Calculated properties

According to HSE06-D3(BJ)//r²SCAN+rVV10, the reaction Ru(dmbd)(CO)3 → Ru(dmbd)(CO)2* + CO (Ru(dmbd)(CO)3 = tricarbonyl(2,3-dimethylbutadiene)ruthenium) on m-HfO2(-111) with surface hydroxyls present as bridging OH (2.3 nm⁻²) and terminal OH (2.3 nm⁻²) (1.31 nm² cell) (remark: r2SCAN+rVV10 missed its lab check on barriers) has an activation barrier (from the adsorbed state) of 1.52 eV and a transition-state energy (relative to the separated reactants) of 0.39 eV.
At the transition-state theory on rev-vdW-DF2//r²SCAN+rVV10 level, the reaction Ru(EtCp)2 → C14H17Ru* + H* (by C-H scission; Ru(EtCp)2 = bis(ethylcyclopentadienyl)ruthenium) at a full inhibitor layer of trimethoxy(propyl)silane (bound by Si(nPr)(OMe)3 → SiC6H15O3* + ½ H2; 1.4 per nm²) on bare Co(0001) (1.47 nm² cell, gas at 10 Pa) (remark: not checked against measurements; an unconfirmed saddle; the inhibitors move aside, over an unknown barrier; with estimated vibrations) shows a Arrhenius activation energy of the reaction from the adsorbed state (250 °C) of 0.86 eV, a log10 of the rate constant of the reaction from the adsorbed state in s⁻¹ (250 °C) of 4.8, a log10 of the reverse rate constant in s⁻¹ (250 °C) of 5.4 and a log10 of the reaction probability per collision (250 °C) of -7.0.
At the transition-state theory on rev-vdW-DF2//r²SCAN+rVV10 level, bis(ethylcyclopentadienyl)ruthenium adsorbed on a full inhibitor layer of phenylphosphonic acid (bound by PhPO3H2 → PC6H6O3* + ½ H2; 1.9 per nm²), less one molecule per cell, on bare Ru(0001) slab (1.57 nm² cell, gas at 10 Pa) (remark: not checked against measurements; with estimated vibrations) shows a log10 of the equilibrium fractional coverage by the intact molecule, ignoring reactions (250 °C) of -1.7.
According to rev-vdW-DF2//r²SCAN+rVV10, H2 adsorbed on amorphous Si3N4 with 4.3 NH2 and 4.3 NH per nm², carrying the product of N-H* + CoCp2 → N-Co(C5H5)* + CpH (1.16 nm² cell) (remark: not checked against measurements; a bond of the adsorbed molecule is much longer than in the gas; includes a rearrangement of the surface; one patch of a glass that a learned potential made; the precursor's own reaction is doubtful; the reference surface relaxed to a lower form; the slab has a lower form) has a molecular adsorption energy (negative if bound) of -0.28 eV.
According to optB88-vdW//r²SCAN+rVV10, MoCl5 adsorbed on a full inhibitor layer of 2,2,6,6-tetramethyl-3,5-heptanedione (enol) (bound by Hthd → C11H19O2* + ½ H2; 1.7 per nm²) on clean TiN(100) (1.78 nm² cell) (remark: not checked against measurements) has a molecular adsorption energy (negative if bound) of -4.96 eV.
According to transition-state theory on r²SCAN+rVV10, the reaction O-[C3H9Si]* + MoCl5 → O-MoCl4* + [C3H9Si]Cl at a full inhibitor layer of (dimethylamino)trimethylsilane (bound by SiMe3(NMe2) + H* → SiC3H9* + C2H7N; 3.4 per nm²) on OH/H-terminated Si(100)-(2×1) (one of each per dimer, all OH on the same side of the dimer row) (1.18 nm² cell, gas at 10 Pa) (remark: not checked against measurements; an electron may have moved between the precursor and the surface; from a constrained structure, not a true saddle; the final products' energy is unknown; with estimated vibrations) has a log10 of the net rate per site in s⁻¹, ignoring competing reactions (250 °C) of -38.0, a log10 of the net rate per site in s⁻¹, ignoring competing reactions (400 °C) of -29.6 and a log10 of the net rate per site in s⁻¹, ignoring competing reactions (550 °C) of -24.2.
At the rev-vdW-DF2//r²SCAN+rVV10 level, the reaction [C2H5O]* + HfCl4 → Cl* + [C2H5O]HfCl3 at a full inhibitor layer of ethanol (bound by EtOH → C2H5O* + ½ H2; 7.8 per nm²), less one molecule per cell, on clean distorted cubic-phase TaN(100) (1.54 nm² cell) (remark: not checked against measurements; in the adsorbed product the ligand only bridges to the surface; its electronic state is in doubt; the ideal slab's distortion is peculiar to this cell) shows a reaction energy (from the separated reactants to the adsorbed products) of 1.66 eV.
According to transition-state theory on rev-vdW-DF2//r²SCAN+rVV10, the reaction HfCp(OMe)3 → C8H13HfO3* + H* (by C-H scission; HfCp(OMe)3 = (cyclopentadienyl)trimethoxohafnium) at a full inhibitor layer of butanethiol (bound by BuSH → C4H9S* + ½ H2; 6.1 per nm²), less one molecule per cell, on bare W(110) slab (1.48 nm² cell, gas at 10 Pa) (remark: not checked against measurements; an unconfirmed saddle; the inhibitors move aside, over an unknown barrier; the reference layer relaxed to a lower form; with estimated vibrations) has a Arrhenius activation energy of the reaction from the adsorbed state (250 °C) of 1.99 eV, a log10 of the rate constant of the reaction from the adsorbed state in s⁻¹ (250 °C) of -12.1, a log10 of the reverse rate constant in s⁻¹ (250 °C) of 5.5 and a log10 of the reaction probability per collision (250 °C) of -25.4.